1. ZrTi7N8 (Fm-3m), Ti 2p core level, reference: titanium, in space group 194: DFT-r2SCAN binding energy relative to the Fermi level 454.79 eV, core-level shift 0.99 eV, initial-state term of the binding energy shift ΔEB 1.12 eV, final-state relaxation component of ΔBE -0.13 eV